First-principles data

HgMn$_{4}$Te$_{4}$ in #139 was studied in r2SCAN+rVV10, where its energy of formation equals -0.47 eV per atom.